Simulation summary

NiAu₂Zn (P4/mmm)
functional: DFT (r2SCAN)
bulk modulus B: 161 GPa

SrEuPI (C2/m)
functional: r2SCAN+U, with Eu²⁺ and U = 5 eV
r2SCAN+U energy of the lowest unoccupied 4f state: 9.8 eV
position of the highest occupied 4f level (r2SCAN+U): -0.5 eV

MnSbF8 (C2/c)
functional: r2SCAN+U+rVV10
volume per atom: 13 A^3/atom

Li₃Ni₃TiO₈ (C2/m)
functional: r2SCAN+U
maximum atomic magnetic moment μ_max: 1.66 μ_B
saturation magnetisation μ_0M_s: 0.25 T
energy of the lowest non-ferromagnetic order relative to the ferromagnetic state: 4 meV per magnetic atom